ZrO₂ (zirconia) [P2₁/c, No. 14], monoclinic baddeleyite phase, a < b < c, β = 99°, [001] tension, all other stress components relaxed
functional: DFT-r2SCAN
bond distance r_Zr–O (bond with the largest elongation, ε_tensile = 7.5%): 2.446 Å
bond distance r_Zr–O (bond with the largest elongation, ε_tensile = 8.1%): 2.496 Å